Calculated properties

At the HSE06 on r2SCAN geometries level, an O atom (bonded to 2 In and 1 Zn; 3.16 Å from the defect) at interstitial H (charge -1; as H on metal; nearest metals Zn at 1.7 Å, In at 1.9 Å, Ga at 2.9 Å, In at 3.1 Å and Ga at 3.5 Å) in amorphous InGaZnO4 (cooled at 270 K/ps) (remark: such values missed their lab check; a learned potential made the glass; usually not the lowest form at this charge; includes a lasting rearrangement of the glass) shows a C_Q (e²qQ/h) of ¹⁷O of 4.41 MHz.
At the LAK on r2SCAN geometries level, an O atom (bonded to 4 In at 2.08 to 2.36 Å) in amorphous In<sub>2</sub>O<sub>3</sub> (melt-quench model no. 2, without defects) (remark: such values missed their lab check; a learned potential made the glass) shows a C_Q (e²qQ/h) of ¹⁷O of 2.31 MHz.
At the r2SCAN meta-GGA level, an O atom (neighbours Ga at 1.84 Å (which has 4 O), In at 2.15 Å (5 O), In at 2.16 Å (6 O); 3.11 Å from the defect) at an O vacancy holding one H (charge -1; as H on metal; the missing O was bonded to 2 In and 1 Ga; nearest metals Ga at 1.5 Å, In at 1.7 Å, In at 2.3 Å, Ga at 3.8 Å and In at 3.9 Å) in a-InGaZnO (In:Ga:Zn = 2:1:1) (remark: such values missed their lab check; a learned potential made the glass; metals trap two of the electrons, and in HSE06 such forms are almost never as stable as charge +1) shows a C_Q (e²qQ/h) of ¹⁷O of -4.01 MHz and an EFG tensor asymmetry of 0.77.
At the r2SCAN meta-GGA level, an O atom (bonded to 2 In and 1 Ga; 2.80 Å from the defect) at an O vacancy holding one H (charge -1; as H on metal; the missing O was bonded to 1 In and 2 Ga; nearest metals Ga at 1.4 Å, In at 1.9 Å, Ga at 2.1 Å, In at 3.4 Å and Ga at 3.5 Å) in a-InGaZnO (In:Ga:Zn = 1:4:1) (remark: such values missed their lab check; a learned potential made the glass; metals trap two of the electrons, and in HSE06 such forms are almost never as stable as charge +1) shows a C_Q (e²qQ/h) of ¹⁷O of 4.42 MHz and an EFG tensor asymmetry of 0.65.
At the HSE06 on r2SCAN geometries level, an O atom (bonded to 4 Zn; 2.87 Å from the defect) at an O vacancy (charge 0; the missing O was bonded to 4 Zn; nearest metals Zn at 1.5 Å, Zn at 1.7 Å, Zn at 2.0 Å, Zn at 2.1 Å and Zn at 2.8 Å) in amorphous Ga-Zn oxide (Ga:Zn = 1:5) (remark: such values missed their lab check; a learned potential made the glass) shows a C_Q (e²qQ/h) of ¹⁷O of 1.78 MHz.
According to LAK on r2SCAN geometries, an O atom (bonded to 2 In and 1 Zn at 1.89 to 2.12 Å) in a-InGaZnO (In:Ga:Zn = 2:2:1) (melt-quench model no. 3, without defects) (remark: such values missed their lab check; a learned potential made the glass) has a C_Q (e²qQ/h) of ¹⁷O of 4.70 MHz.
According to r2SCAN meta-GGA, an O atom (bonded to 1 In, 1 Ga and 2 Zn; 2.76 Å from the defect) at interstitial H (charge +1; as a hydroxyl; nearest metals Zn at 2.3 Å, Zn at 2.4 Å, In at 2.6 Å, In at 2.6 Å and In at 2.8 Å) in a-InGaZnO (In:Ga:Zn = 3:1:2) (remark: such values missed their lab check; a learned potential made the glass) has a C_Q (e²qQ/h) of ¹⁷O of -2.78 MHz and an EFG tensor asymmetry of 0.86.
According to HSE06 on r2SCAN geometries, an O atom (bonded to 1 In, 2 Ga and 1 Zn at 1.87 to 2.39 Å) in amorphous In-Ga-Zn oxide (In:Ga:Zn = 1:3:2) (defect-free, quenched sample 7) (remark: such values missed their lab check; a learned potential made the glass) has a C_Q (e²qQ/h) of ¹⁷O of 3.00 MHz.